Computed values

crystal & symmetry & system & functional & remark & result \\
\hline
rutile tin dioxide & P4$_2$/mnm & complex formed by In substituting for Sn and In substituting for Sn ($\mathrm{In_{Sn}}$–$\mathrm{In_{Sn}}$), charge 0, spin 1, about Cs symmetry, nucleus: Sn with 6 O at 2.01 to 2.16 Å, 5.13 Å from the atom with the most spin & r²SCAN on HSE06 geometries & the isotropic part lacks core polarization & isotropic ¹¹⁹Sn hyperfine coupling a 68.0 MHz; axial ¹¹⁹Sn hyperfine coupling b (A∥ = a + 2b) 2.76 MHz \\
unpassivated Ge(111)-2×2 surface with germanium adatoms & - & reaction PCl3(g) → PCl2* + Cl* (dissociative adsorption; PCl2 goes to the Ge adatom and Cl to the Ge rest atom) at an adatom and the nearest rest atom (bare Ge and bare Ge), cell cross-section 1.66 nm² parallel to the surface & transition-state theory on HSE06-D3(BJ)//r²SCAN+rVV10 & r2SCAN+rVV10 missed its lab check on barriers; a barrierless path may exist & log10 of the rate of crossing the barrier in s⁻¹ (from the gas at 1 Torr, per free site, 300 °C) -0.3; log10 of the rate of crossing the barrier in s⁻¹ (from the gas at 1 Torr, per free site, 400 °C) 0.0; log10 of the rate of crossing the barrier in s⁻¹ (from the gas at 1 Torr, per free site, 500 °C) 0.2; log10 of the rate constant of crossing the barrier in s⁻¹ (from the adsorbed state, 300 °C) 4.0; log10 of the rate constant of crossing the barrier in s⁻¹ (from the adsorbed state, 400 °C) 5.2; log10 of the rate constant of crossing the barrier in s⁻¹ (from the adsorbed state, 500 °C) 6.0 \\
ScAl & Pm-3m & dissolved Os, rich limits set by the pure elements or spontaneous vacancies, ignoring other compounds & optB86b-vdW on r²SCAN geometries & the same calculation in r2SCAN missed its lab check & equilibrium activation energy of diffusion by Al vacancies, from its most stable site (Sc-rich) 3.22 eV; equilibrium activation energy of diffusion by Al vacancies, from its most stable site (Al-rich) 4.17 eV \\
free-standing (101) slab of nonpolar orthorhombic (Pbcn) ZrO$_2$ with 5 cation layers & - & indices in the a, b, c = 5.0, 5.6, 5.2 Å setting, adsorbate-free & r²SCAN+rVV10 & not checked against measurements; the Pbcn crystal isn't quite a minimum; it may have no barrier to the lower form; only metastable & surface stress along the cell's 5.62 Å edge (positive if tensile) 2.56 N/m; surface stress perpendicular to the cell's 5.62 Å edge (positive if tensile) 4.50 N/m; magnitude of the shear surface stress along the cell's 5.62 Å edge 1.85 N/m \\
In-Zn-O in the amorphous phase (In:Zn at. ratio 1:2) & - & In atom (bonded to 6 O at 2.09 to 2.36 Å), sample 5, generated by quenching, no defect introduced & r²SCAN with semicore states & such values missed their lab check, which had only other elements; a learned potential made the glass; the sign means little, as η is near 1 & quadrupole coupling C_Q of ¹¹⁵In 259 MHz \\
HfZrO$_4$ (HZO) & Pc & complex formed by N substituting for O and Sc substituting for Hf ($\mathrm{N_{O}}$–$\mathrm{Sc_{Hf}}$), polar orthorhombic phase, Hf and Zr in alternate (001) planes, charge +1, at a 3-fold site of O, C1 symmetry, local vibrational mode: the only one, mainly a stretch of O-N & r²SCAN & - & share of the mode's kinetic energy (on the defect's N) 0.53; share of the mode's kinetic energy (on an O 1.40 Å from the defect's N) 0.46 \\
otherwise passivated Si(001)-(2×1):H surface & - & reaction GeCl3* + H* → GeCl2* + HCl(g) (elimination from an adsorbed fragment; the group's Cl leaves with the other site's H) at neighbouring atoms of two dimers in one row (Ge-GeCl3 and Ge-H), calculated in a cell of 2.36 square nanometers & rev-vdW-DF2//r²SCAN+rVV10 & not checked against measurements; the path's product lies well above the lowest & reaction energy (to the separated products) 2.07 eV; reaction energy (to the adsorbed products, before desorption) 1.86 eV; desorption energy of the gaseous product 0.20 eV \\
diamond cubic Si & Fd-3m & S on Si's site next to Sn on Si's site, charge +1, spin 1/2, about C3v symmetry, nucleus: Sn with 3 Si at 2.53 Å and 1 S at 2.65 Å, part of the defect, 4.03 Å from the atom with the most spin & DD-PBE0 on HSE06 geometries & probably depends on the cell's size & net spin on the atom (in its Voronoi cell) 0.063 electrons \\
In-Ga-O in the amorphous phase (In:Ga at. ratio 1:1) & - & O atom (bonded to 3 In at 2.04 to 2.11 Å), sample 5, generated by quenching, no defect introduced & r²SCAN with semicore states & such values missed their lab check; a learned potential made the glass & quadrupole coupling C_Q of ¹⁷O 4.01 MHz \\
gaseous CdCl & - & name: cadmium monochloride & binary-encounter-Bethe (BEB) theory on G0W0 levels//ωB97X-D3(BJ) & this method missed its lab check & peak total electron-impact ionization cross section 8.58 Å² \\
TiSi$_2$ (titanium disilicide) & Cmcm & sulfur trapped by the titanium vacancy, S neighboring 8 Si, incl. Ti vacancy formation, μ_S from S$_2$(g), μ_Ti from pure Ti & RPBE on rescaled r²SCAN geometries & not checked against measurements & solution energy (without zero-point energy) 3.91 eV; solution energy (with zero-point energy from r2SCAN) 3.94 eV \\
pristine Pt(111) & - & ordered monolayer of the phosphonic acid C12H11O3P (R-PO(OH)2 → RPO3H* + ½ H2, R = biphenyl-4-yl), packing density 5 molecules/nm², 2 per supercell & rev-vdW-DF2 & not checked against measurements; includes a rearrangement of the surface & reaction energy per molecule (from the uncoated surface and the gas, negative if favourable) -1.39 eV; reaction energy per area (from the uncoated surface and the gas, negative if favourable) -7.0 eV/nm² \\
Sc- and V-codoped o-HfO$_2$ (Pca2₁), Sc at 9.38% and V at 9.38% of the cation sublattice & - & fully relaxed, single Hf$_{26}$Sc$_3$V$_3$O$_{64}$ SQS & GGA-PBEsol & - & mean static permittivity (at fixed strain) 30.0; static permittivity along the long axis a (at fixed strain) 26.1; static permittivity along b (at fixed strain) 32.4; static permittivity along the polar axis c (at fixed strain) 31.3 \\
sapphire (aluminum oxide) & - & complex formed by La substituting for Al and Mg substituting for Al ($\mathrm{La_{Al}}$–$\mathrm{Mg_{Al}}$), charge 0, spin 1/2, about C1 symmetry, nucleus: O with 2 Al at 1.87 to 1.92 Å, 1 Mg at 2.00 Å, 1 O at 2.12 Å and 1 La at 2.18 Å, 2.12 Å from the atom with the most spin & PBEsol on HSE06 geometries & - & isotropic ¹⁷O hyperfine coupling a -49.1 MHz; axial ¹⁷O hyperfine coupling b (A∥ = a + 2b) -57.8 MHz; quadrupole coupling eQVzz/h of ¹⁷O -5.06 MHz; net spin on the atom (in its Voronoi cell) 0.349 electrons \\
yttrium-doped Hf$_{0.75}$Zr$_{0.25}$O$_2$, monoclinic P21/c polymorph, 12.5% cation-site substitution, 3.12% of O sites vacant as compensation & - & fully relaxed, single Hf$_{21}$Zr$_7$Y$_4$O$_{62}$ SQS & DFT-LDA & - & mean static permittivity (at fixed strain) 17.6; lowest principal static permittivity (at fixed strain) 15.2; middle principal static permittivity (at fixed strain) 18.0; highest principal static permittivity (at fixed strain) 19.6 \\
RuAl (ruthenium aluminide) & Pm$\bar{3}$m & stretched along [210], otherwise unconstrained & r²SCAN & - & transverse strain (perpendicular to the load and to [001], at 1% tensile strain) -0.2 %; transverse strain (perpendicular to the load and to [001], at 2.5% tensile strain) -0.5 %; transverse strain (perpendicular to the load and to [001], at 5% tensile strain) -1.0 %; transverse strain (perpendicular to the load and to [001], at 7.5% tensile strain) -1.5 %; transverse strain (perpendicular to the load and to [001], at 10% tensile strain) -2.0 %; transverse strain (perpendicular to the load and to [001], at 12.5% tensile strain) -2.6 % \\
In-Ga-Zn oxide (amorphous, 3:2:1 metal atomic ratio) & - & O atom (of those within 4 Å) whose 1s level changes most at an O vacancy (charge +2) & LAK ΔSCF on r²SCAN geometries & not checked against measurements; a learned potential made the glass; some sites aren't minima in HSE06; some sites include a lasting rearrangement of the glass & scatter (1σ) of the core-level O 1s binding-energy shift (over 36 sites) 0.53 eV \\
Y- and Ta-codoped o-HfO$_2$ (Pca2₁), Y at 6.25% and Ta at 6.25% of the cation sublattice & - & (001) layer under equibiaxial strain of 0%, one Hf$_{28}$Y$_2$Ta$_2$O$_{64}$ special quasi-random cell, domain-wall-free switching through Pbcm with oxygen displaced across the cation layers & HSE06 on r²SCAN+rVV10 geometries & - & calculated band gap (at the transition state) 5.3 eV \\
SiH$_2$Cl$_2$ adsorption on TiN(111) carrying a complete F overlayer in the positions of the next N plane & - & intact molecule, surface coverage 1.08 nm^-2 & r²SCAN+rVV10 & not checked against measurements; an idealized termination & adsorption energy (negative if bound) -0.32 eV \\
oxygen vacancy in amorphous indium–germanium oxide (In:Ge atomic ratio 5:1) & - & avg. over sites & DD-PBE0 & a learned potential made the glass; leaves out levels buried in the valence band, so may be too shallow; some of its traps are shallow in r2SCAN, and may ionise in a larger cell & filled Kohn-Sham defect level relative to the conduction band minimum (charge 0) -1.80 eV \\
alpha-quartz GeO2 & P3121 & Al on Ge's site next to F on O's site, charge -1, spin 1/2, about C1 symmetry, nucleus: F with 1 Al at 1.73 Å, part of the defect, 2.29 Å from the atom with the most spin & HSE & this charge is never the stable one; in a test radical the isotropic part was over 25% off the all-electron value & principal ¹⁹F hyperfine value (smallest in size) 631 MHz; principal ¹⁹F hyperfine value (middle in size) 632 MHz; principal ¹⁹F hyperfine value (largest in size) 1160 MHz; core-polarization part of the isotropic ¹⁹F hyperfine coupling -110 MHz \\
Ga-Zn-O in the amorphous phase (Ga:Zn at. ratio 1:1) & - & Ga atom (bonded to 4 O; 3.21 Å from the defect) at an O vacancy (charge +2; the missing O was bonded to 2 Ga and 2 Zn; nearest metals Ga at 2.2 Å, Zn at 2.4 Å, Zn at 2.5 Å, Ga at 2.6 Å and Ga at 3.2 Å) & LAK on r²SCAN geometries & such values missed their lab check; a learned potential made the glass & quadrupole coupling C_Q of ⁷¹Ga 13.1 MHz \\
OH-terminated amorphous InGaZnO$_4$ (6.9 OH nm⁻²) & - & band of the umbrella of CH3 bonded to C (3 modes per cell) at the reacting site before the step O-H* + O-SiH2(NHtBu)* → (O)2SiH2* + tBuNH2 (earlier: SiH2(NHtBu)2 binds at O-H and loses NHtBu as tBuNH2), cell covering 1.2 square nanometres & GGA-PBEsol & such values missed their lab check in r2SCAN+rVV10; one small patch, and a learned potential made the glass & harmonic wavenumber (intensity-weighted mean) 1330 cm-1 \\
ZrSiO4 & I41/amd & La on Zr's site next to a vacancy of O, charge +1, atom: O with 2 Si at 1.65 to 1.75 Å and 1 Zr at 2.33 Å, 4.2 Å from the defect & r²SCAN & - & Bader charge of O (ground state) -1.61 e; change in the Bader charge of O (from the perfect crystal) -0.13 e \\